{"formula": "Sn2TiO4", "sg": "P42/mbc, no. 135", "case": "Rh at the Ti position, 1 of 4 replaced", "xc": "SevenNet-l3i5+D3(BJ) (machine-learned potential)", "substitution energy [eV]": 6.60}
{"formula": "HfZrAsP", "sg": "R3m, no. 160", "xc": "DFT-PBEsol", "wavenumber of the lowest-lying optical phonon at the Brillouin zone centre (negative if imaginary) [1/cm]": 144.6}
{"formula": "Pb7S5Se2", "sg": "P-1", "xc": "HISS", "remark": "doubtful", "reciprocal of the direction-averaged inverse hole effective mass [m_0]": 0.146}
{"formula": "Ni5In2Sn", "sg": "Cmmm, no. 65", "xc": "DFT-PBEsol", "remark": "doubtful: the average over energy may be far from the value at the Fermi level itself, and can even change the other way", "electronic density of states near the Fermi level (within about 0.4 eV) [states/eV per atom]": 0.629}
{"formula": "GdCo9Si2", "sg": "I41/amd, no. 141", "case": "Ni at the Co position (12-fold site), 1 of 18 replaced", "xc": "PBEsol+DMFT", "maximum long-time d-shell magnetic moment in the paramagnetic phase [Bohr magnetons]": 0.441, "maximum equal-time d-shell moment [Bohr magnetons]": 1.476}
{"formula": "LuScO3", "sg": "P63/mmc, no. 194", "xc": "SevenNet-l3i5+D3(BJ) (machine-learned potential)", "remark": "without LO-TO splitting", "highest Γ-point phonon frequency [1/cm]": 634}
{"formula": "V5Se4", "sg": "I4/m, no. 87", "xc": "HSE12", "electronic density of states near the Fermi level (within about 0.4 eV) [states/eV per atom]": 0.380}
{"formula": "(100) RbK2NbO4 surface", "sg": "I-42m, no. 121", "case": "5.9 Å slab", "xc": "DFT-PBEsol", "average nearest-neighbor distance [Å]": 2.144, "film thickness t from the outermost nuclear positions [Å]": 4.746, "shortest nearest-neighbor distance [Å]": 1.850}
{"formula": "TiNiCu4Al2", "sg": "Pmmm", "xc": "DFT-r2SCAN", "electronic density of states near the Fermi level (within about 0.4 eV) [states/eV per atom]": 0.539}
{"formula": "BaNiGe", "sg": "Cmce", "case": "(001) surface, 3.9 Å film", "xc": "DFT-PBEsol", "E_vac − E_VBM [eV]": 4.22}
{"formula": "TiS2I2", "case": "Cl at the S position (site 1 of 2) in a sheet, 1 of 12 replaced", "xc": "DFT-r2SCAN", "remark": "doubtful", "conduction band minimum below the vacuum level [eV]": 5.22}
{"formula": "La2AuGe", "sg": "Fm-3m, no. 225", "xc": "DFT-PBEsol", "electronic density of states near the Fermi level (within about 0.2 eV) [states/eV per atom]": 1.224, "average band velocity magnitude at EF [10⁵ m/s]": 2.309, "shear modulus (VRH average) [GPa]": 12.81, "Young's modulus E in the Hill approximation [GPa]": 36.19, "elastic tensor component C11 [GPa]": 83.49, "elastic tensor component C12 [GPa]": 62.11}
{"formula": "epsilon-W2C", "case": "Cr at the W position, 1 of 18 replaced", "xc": "r²SCAN+rVV10", "electronic density of states near the Fermi level (within about 0.4 eV) [states/eV per atom]": 0.552}
{"formula": "Ca2MnO4", "sg": "Pbam", "case": "(010) surface, 13.9 Å film", "xc": "DFT-HSE06", "computed VBM–CBM gap [eV]": 2.88}
{"formula": "ZrTi2V", "sg": "P4/mmm, no. 123", "xc": "DFT-PBEsol", "a [Å]": 3.200, "c-axis length [Å]": 6.638, "ρ [g/cm³]": 5.811, "average nearest-neighbor distance [Å]": 2.732, "average distance between Ti and its 13 nearest neighbours [Å]": 2.929}
{"formula": "InBi", "sg": "P4/nmm", "case": "As substituting for Bi, 1 in 16", "xc": "MACE-MPA-0 (machine-learned potential)", "substitution energy [eV]": 0.06}
{"formula": "h-GaTe", "case": "Fe at the Ga position, 1 of 16 replaced", "xc": "HSE06+D3(BJ)", "electronic density of states near the Fermi level (within about 0.4 eV) [states/eV per atom]": 0.054, "spin polarization near the Fermi level [%]": -70.01, "cell spin magnetic moment [Bohr magnetons]": 4.955, "maximum atom-resolved spin moment [Bohr magnetons]": 3.609}
{"formula": "HfTa2Nb2", "sg": "R-3m, no. 166", "xc": "DFT-PBEsol", "wavenumber of the lowest-lying optical phonon at the Brillouin zone centre (negative if imaginary) [1/cm]": 88.53}
{"formula": "VMo4", "sg": "R-3m, no. 166", "xc": "DFT-r2SCAN", "cell volume per atom [Å³/atom]": 15.1}
{"formula": "Sc3GeS2", "sg": "P-3m1", "case": "(11-20) surface, 3.7 Å film", "xc": "DFT-HSE06", "WF [eV]": 3.46}
{"formula": "PtBi2Se", "sg": "R-3m", "case": "(11-20) surface, 5.9 Å film", "xc": "r²SCAN+SOC", "electronic density of states near the Fermi level (within about 0.2 eV) [states/eV per atom]": 0.442}
{"formula": "Hg4S3Te", "sg": "Pm", "xc": "DFT-PBEsol", "cell volume per atom [Å³/atom]": 27.5}
{"formula": "TiTaNbRh", "sg": "F-43m, no. 216", "xc": "DFT-PBEsol", "wavenumber of the lowest-lying optical phonon at the Brillouin zone centre (negative if imaginary) [1/cm]": 170.5}
{"formula": "Hf3S2Se2Te2", "sg": "C2, no. 5", "xc": "r²SCAN+D3(BJ)", "computed widest band gap in the vicinity of the Fermi level [eV]": 0.541, "computed E_gap (HOMO-LUMO) [eV]": 0.541}